r2SCAN-D4/SMD//B3LYP-D4 with no outer waters gives the aqueous conversion of [VO2(C2H4O2)(H2O)3]⁺ (distorted octahedral, singlet, ligand bound by 1 carboxyl O, protonated at carboxyl O) to [VO(C2H3O2)(OH)(H2O)2]⁺ (octahedral, singlet, ligand bound by 2 carboxyl O) (balanced by liquid water; ligand, in any protonation state: acetate) (remark: not checked against measurements) a standard Gibbs energy difference (products − reactants) at 25 °C of 5.3 kJ mol⁻¹.
LC-ωPBE-D3(BJ)/SMD//B3LYP-D4 with no outer waters gives the aqueous conversion of [Ti(H3SiO4)(OH)3(H2O)2] (distorted octahedral, singlet, ligand bound by 1 O, protonated at O ×3) to [Ti(H3SiO4)(OH)3] (tetrahedral, singlet, ligand bound by 1 O, protonated at O ×3) (balanced by liquid water; ligand, in any protonation state: silicate) (remark: not checked against measurements) a standard Gibbs energy difference (products − reactants) at 25 °C of -15.9 kJ mol⁻¹.
r2SCAN-D4/SMD//B3LYP-D4 with no outer waters predicts that the transformation of the singlet [TaF(OH)₅]⁻ octahedron into the singlet [TaOF(OH)₃]⁻ trigonal bipyramid with water as solvent (water gained or lost referenced to the liquid) (remark: not checked against measurements) has a standard Gibbs energy difference (products − reactants) at 25 °C of 7.0 kJ mol⁻¹.
PBE0-D3(BJ)/SMD//B3LYP-D4 with no outer waters predicts that the aqueous conversion of [Bi(NH3)3(H2O)3]³⁺ (roughly octahedral, singlet) to [Bi(NH3)3(H2O)2]³⁺ (square pyramidal, singlet) (balanced by liquid water) (remark: not checked against measurements) has a standard Gibbs energy difference (products − reactants) at 25 °C of 3.6 kJ mol⁻¹.
ωB97M-V/SMD//B3LYP-D4 with 12 explicit outer waters and a learned potential's vibrations gives the aqueous conversion of [Pt(C6H5N3)(OH)(H2O)2]⁺ (square planar, singlet, ligand bound by 1 ring N, protonated at ring N) to [Pt(C6H4N3)(H2O)3]⁺ (square planar, singlet, ligand bound by 1 ring N) (balanced by liquid water; ligand, in any protonation state: benzotriazole) (remark: not checked against measurements; unsure by about 10 kJ/mol) a standard Gibbs energy difference (products − reactants) at 25 °C of 6.0 kJ mol⁻¹.
LC-ωPBE-D3(BJ)/SMD//B3LYP-D4 with no outer waters predicts that the aqueous conversion of [Ru(HO2)2(OH)2(H2O)2] (octahedral, triplet, ligand bound by 2 O, protonated at O ×2) to [Ru(HO2)2(OH)2(H2O)2] (octahedral, singlet, ligand bound by 2 O, protonated at O ×2) (ligand, in any protonation state: peroxide) (remark: not checked against measurements) has a standard Gibbs energy difference (products − reactants) at 25 °C of 21.9 kJ mol⁻¹.
PBE0-D3(BJ)/SMD//B3LYP-D4 with no outer waters gives the aqueous conversion of [TiO(OH)3]⁻ (tetrahedral, singlet) to [Ti(OH)5]⁻ (trigonal bipyramidal, singlet) (water gained or lost referenced to the liquid) (remark: not checked against measurements) a standard Gibbs energy difference (products − reactants) at 25 °C of 25.9 kJ mol⁻¹.
r2SCAN-D4/SMD//B3LYP-D4 with no outer waters predicts that the aqueous conversion of [Sn(C2H3N3)(OH)(H2O)2]⁺ (distorted seesaw, singlet, ligand bound by 1 ring N, protonated at ring N) to [Sn(C2H3N3)(OH)(H2O)3]⁺ (square pyramidal, singlet, ligand bound by 1 ring N, protonated at ring N) (balanced by liquid water; ligand, in any protonation state: 1,2,4-triazole) (remark: not checked against measurements) has a standard Gibbs energy difference (products − reactants) at 25 °C of 11.2 kJ mol⁻¹.
PBE0-D3(BJ)/SMD//B3LYP-D4 with no outer waters predicts that the aqueous conversion of [BiF2(H2O)5]⁺ (distorted pentagonal bipyramidal, singlet) to [BiF2(H2O)4]⁺ (octahedral, singlet) (water gained or lost referenced to the liquid) (remark: not checked against measurements) has a standard Gibbs energy difference (products − reactants) at 25 °C of -0.8 kJ mol⁻¹.
LC-ωPBE-D3(BJ)/SMD//B3LYP-D4 with no outer waters predicts that the [Mg(OH)(H₂O)₅]⁺(aq) → [Mg(OH)(H₂O)₄]⁺(aq) step (octahedral → TBP, both in the singlet state) (water gained or lost referenced to the liquid) (remark: not checked against measurements) has a standard Gibbs energy difference (products − reactants) at 25 °C of 6.6 kJ mol⁻¹.
ωB97M-V/SMD//B3LYP-D4 with 12 explicit outer waters and a learned potential's vibrations predicts that the aqueous conversion of [MnF2(H2O)4] (octahedral, sextet) to [MnF2(H2O)3] (trigonal bipyramidal, sextet) (balanced by liquid water) (remark: not checked against measurements; unsure by about 10 kJ/mol) has a standard Gibbs energy difference (products − reactants) at 25 °C of 16.0 kJ mol⁻¹.
ωB97M-V/SMD//B3LYP-D4 with no outer waters predicts that the aqueous conversion of [Co(C2H4O7P2)(H2O)3]⁻ (octahedral, quintet, ligand bound by 1 alcohol O and 2 phosphoryl O, protonated at phosphoryl O) to [Co(C2H4O7P2)(H2O)4]⁻ (octahedral, singlet, ligand bound by 1 alcohol O and 1 phosphoryl O, protonated at phosphoryl O) (balanced by liquid water; ligand, in any protonation state: 1-hydroxyethane-1,1-diphosphonate) (remark: not checked against measurements; a ligand is largely a radical, so the oxidation state is only formal) has a standard Gibbs energy difference (products − reactants) at 25 °C of 36.5 kJ mol⁻¹.
r2SCAN-D4/SMD//B3LYP-D4 with no outer waters predicts that the aqueous conversion of [Ba(C2H6O7P2)(H2O)6] (distorted capped square antiprismatic, singlet, ligand bound by 1 alcohol OH and 2 phosphoryl O, protonated at coordinated alcohol O and phosphoryl O ×2) to [Ba(C2H6O7P2)(H2O)5] (dodecahedral, singlet, ligand bound by 1 alcohol OH and 2 phosphoryl O, protonated at coordinated alcohol O and phosphoryl O ×2) (balanced by liquid water; ligand, in any protonation state: 1-hydroxyethane-1,1-diphosphonate) (remark: not checked against measurements) has a standard Gibbs energy difference (products − reactants) at 25 °C of 0.1 kJ mol⁻¹.
ωB97M-V/SMD//B3LYP-D4 with no outer waters gives the aqueous conversion of [Ba(NH3)(H2O)8]²⁺ (capped square antiprismatic, singlet) to [Ba(NH3)(H2O)6]²⁺ (capped trigonal prismatic, singlet) (water gained or lost referenced to the liquid) (remark: not checked against measurements) a standard Gibbs energy difference (products − reactants) at 25 °C of -12.0 kJ mol⁻¹.
LC-ωPBE-D3(BJ)/SMD//B3LYP-D4 with no outer waters predicts that the aqueous conversion of [Ni(C5H7NO4)(H2O)3] (octahedral, triplet, ligand bound by 1 amine N and 2 carboxyl O) to [Ni(C5H7NO4)(H2O)4] (octahedral, triplet, ligand bound by 1 amine N and 1 carboxyl O) (balanced by liquid water; ligand, in any protonation state: L-glutamate) (remark: not checked against measurements) has a standard Gibbs energy difference (products − reactants) at 25 °C of 32.3 kJ mol⁻¹.
r2SCAN-D4/SMD//B3LYP-D4 with no outer waters predicts that the aqueous conversion of [Cu(NO3)2(H2O)4] (octahedral, doublet, ligand bound by 2 O) to [Cu(NO3)2(H2O)2] (square planar, doublet, ligand bound by 2 O) (balanced by liquid water; ligand, in any protonation state: nitrate) (remark: not checked against measurements) has a standard Gibbs energy difference (products − reactants) at 25 °C of -0.4 kJ mol⁻¹.
ωB97M-V/SMD//B3LYP-D4 with 12 explicit outer waters and a learned potential's vibrations gives the aqueous conversion of [Zn(C4H4O6)(OH)(H2O)4]⁻ (octahedral, singlet, ligand bound by 1 carboxyl O, protonated at alcohol O ×2) to [Zn(C4H4O6)(OH)(H2O)]⁻ (square pyramidal, singlet, ligand bound by 1 alcohol OH and 2 carboxyl O, protonated at alcohol O and coordinated alcohol O) (balanced by liquid water; ligand, in any protonation state: L-tartrate) (remark: not checked against measurements; unsure by about 10 kJ/mol) a standard Gibbs energy difference (products − reactants) at 25 °C of 0.0 kJ mol⁻¹.
LC-ωPBE-D3(BJ)/SMD//B3LYP-D4 with no outer waters predicts that the aqueous conversion of [Fe(OH)2(H2O)4]⁺ (distorted octahedral, sextet) to [Fe(OH)2(H2O)3]⁺ (trigonal bipyramidal, sextet) (water gained or lost referenced to the liquid) (remark: not checked against measurements) has a standard Gibbs energy difference (products − reactants) at 25 °C of 0.6 kJ mol⁻¹.
ωB97M-V/SMD//B3LYP-D4 with 12 explicit outer waters and a learned potential's vibrations gives the aqueous conversion of [Cu(C7H4O3)(H2O)4] (octahedral, doublet, ligand bound by 1 carboxyl O and 1 phenolic O) to [Cu(C7H4O3)(H2O)3] (square pyramidal, doublet, ligand bound by 1 carboxyl O and 1 phenolic O) (balanced by liquid water; ligand, in any protonation state: salicylate) (remark: not checked against measurements; unsure by about 10 kJ/mol) a standard Gibbs energy difference (products − reactants) at 25 °C of 3.0 kJ mol⁻¹.
ωB97M-V/SMD//B3LYP-D4 with no outer waters predicts that the aqueous conversion of C6H9NO6 (singlet, protonated at amine N and carboxyl O ×2) to C6H9NO6 (singlet, closed by a hydrogen bond from an acidic OH to another of its oxygens, protonated at carboxyl O ×3) (ligand, in any protonation state: nitrilotriacetate) (remark: not checked against measurements) has a standard Gibbs energy difference (products − reactants) at 25 °C of -0.8 kJ mol⁻¹.
ωB97M-V/SMD//B3LYP-D4 with no outer waters predicts that the aqueous conversion of [Cu(C3H3O4)(H2O)2] (distorted T-shaped, singlet, ligand bound by 1 carboxyl O, protonated at carboxyl O) to [Cu(C3H3O4)(H2O)3] (tetrahedral, singlet, ligand bound by 1 carboxyl O, protonated at carboxyl O) (balanced by liquid water; ligand, in any protonation state: malonate) (remark: not checked against measurements) has a standard Gibbs energy difference (products − reactants) at 25 °C of 11.5 kJ mol⁻¹.
PBE0-D3(BJ)/SMD//B3LYP-D4 with no outer waters predicts that the aqueous conversion of [In(C2H4NO2)2(H2O)2]⁺ (octahedral, singlet, ligand bound by 2 amine N and 2 carboxyl O) to [In(C2H4NO2)2(H2O)3]⁺ (capped octahedral, singlet, ligand bound by 2 amine N and 2 carboxyl O) (balanced by liquid water; ligand, in any protonation state: glycinate) (remark: not checked against measurements) has a standard Gibbs energy difference (products − reactants) at 25 °C of 24.7 kJ mol⁻¹.
ωB97M-V/SMD//B3LYP-D4 with 12 explicit outer waters and a learned potential's vibrations gives the aqueous conversion of [Hf(H2NSO3)(OH)3(H2O)2] (octahedral, singlet, ligand bound by 1 sulfuryl O) to [Hf(H2NSO3)(OH)3(H2O)3] (capped octahedral, singlet, ligand bound by 1 sulfuryl O) (balanced by liquid water; ligand, in any protonation state: sulfamate) (remark: not checked against measurements; unsure by about 10 kJ/mol) a standard Gibbs energy difference (products − reactants) at 25 °C of 11.0 kJ mol⁻¹.
PBE0-D3(BJ)/SMD//B3LYP-D4 with no outer waters gives the aqueous conversion of [Cu(C6H5O7)(H2O)3]⁻ (octahedral, doublet, ligand bound by 1 alcohol OH and 2 carboxyl O, protonated at coordinated alcohol O) to [Cu(C6H5O7)(H2O)2]⁻ (square pyramidal, doublet, ligand bound by 1 alcohol OH and 2 carboxyl O, protonated at coordinated alcohol O) (balanced by liquid water; ligand, in any protonation state: citrate) (remark: not checked against measurements) a standard Gibbs energy difference (products − reactants) at 25 °C of -4.8 kJ mol⁻¹.